Computed values

ordered Ge0.25Si0.75 (P3m1) by GFN1-xTB (tight binding) => lowest optical phonon frequency at Γ (imaginary shown as negative) 76.39 cm-1
ordered Sn0.5Ge0.5Se0.5Te0.5 (P4mm) by PET-OMat-S (machine-learned potential) => lowest optical phonon frequency at Γ (imaginary shown as negative) 39.24 cm-1
ordered AgTa0.5Nb0.5O3 (R3) by MACE-MPA-0 (machine-learned potential) => lowest optical phonon frequency at Γ (imaginary shown as negative) 60.54 cm-1
NaCuHg (P-6m2) by DFT (PBE) => lowest optical phonon frequency at Γ (imaginary shown as negative) 60.78 cm-1
LiLa2ZnIn2 (P-6m2) by PET-OMat-S (machine-learned potential) => lowest optical phonon frequency at Γ (imaginary shown as negative) -59.83 cm-1
CsBiF6 (R-3), +1% biaxial strain in the (0001) plane, other dimensions held by DFT (PBE) => lowest optical phonon frequency at Γ (imaginary shown as negative) 36.06 cm-1, mean high-frequency relative permittivity 2.167, isotropically averaged refractive index n(λ → ∞) 1.472, birefringence Δn (ne − no) 0.014
NbVO4 (I4_1md) by PET-OMat-S (machine-learned potential) => lowest optical phonon frequency at Γ (imaginary shown as negative) 68.51 cm-1
ordered CdS0.5Se0.5 (P-4m2), (001) biaxial strain, ε = +3% by DFT (PBEsol) => lowest optical phonon frequency at Γ (imaginary shown as negative) 46.73 cm-1
Ga6P2AsSb3 (P3m1) by PET-MAD-S 1.6 (machine-learned potential) => lowest optical phonon frequency at Γ (imaginary shown as negative) 35.15 cm-1
ordered Cd0.2Zn0.8S (R3m) by PET-MAD-S 1.6 (machine-learned potential) => lowest optical phonon frequency at Γ (imaginary shown as negative) 35.59 cm-1
ordered Mg0.25Cd0.75S0.5Se0.5 (P3m1) by PET-OMAD-S (machine-learned potential) => lowest optical phonon frequency at Γ (imaginary shown as negative) 27.96 cm-1
SiGe2C (P-4m2), ε_[100] = +1.5%, uniaxial by GFN1-xTB (tight binding) => lowest optical phonon frequency at Γ (imaginary shown as negative) 84.92 cm-1
Ru5Ni (P-3m1) by SevenNet-l3i5 (machine-learned potential) => lowest optical phonon frequency at Γ (imaginary shown as negative) 29.56 cm-1
ordered In0.5Ga0.5AlS3 (Pm) by MACE-MPA-0 (machine-learned potential) => lowest optical phonon frequency at Γ (imaginary shown as negative) 24.59 cm-1
double perovskite Ba2ScNbO6, (001) biaxial strain, ε = +0.8% by DFT (PBEsol) => lowest optical phonon frequency at Γ (imaginary shown as negative) 81.03 cm-1, mean high-frequency relative permittivity 5.249, isotropically averaged refractive index n(λ → ∞) 2.291, birefringence Δn (ne − no) 0.007
Sn2WReS8 (Pmm2) by PET-OMat-S (machine-learned potential) => lowest optical phonon frequency at Γ (imaginary shown as negative) 33.57 cm-1
Zr6TiTe2 (P-62m) by DFT (PBE) => lowest optical phonon frequency at Γ (imaginary shown as negative) 80.75 cm-1
Al3Sb2As (I-4m2) by PET-OMat-S (machine-learned potential) => lowest optical phonon frequency at Γ (imaginary shown as negative) 63.71 cm-1
ordered In0.75Ga0.25Sb0.25P0.75 (R3m), (0001) biaxial strain, ε = -1% by DFT (LDA) => lowest optical phonon frequency at Γ (imaginary shown as negative) 51.48 cm-1
zinc-blende AlP (F-43m), -1% biaxial strain in the (110) plane by DFT (PBE) => lowest optical phonon frequency at Γ (imaginary shown as negative) 431.7 cm-1
BaBiO2Cl (Cmcm), (001) biaxial strain, ε = -1% by DFT (LDA) => lowest optical phonon frequency at Γ (imaginary shown as negative) 79.38 cm-1
ordered Cd0.5Zn0.5S0.5Se0.5 (Pmm2), (100) biaxial strain, ε = +1.5% by Stillinger-Weber (force field) => lowest optical phonon frequency at Γ (imaginary shown as negative) 126.5 cm-1
ordered Hg0.5Zn0.5Te (P3m1) by DFT (PBE) => lowest optical phonon frequency at Γ (imaginary shown as negative) 24.93 cm-1
Co7Cu3 (P3m1) by EAM (force field) => lowest optical phonon frequency at Γ (imaginary shown as negative) 38.97 cm-1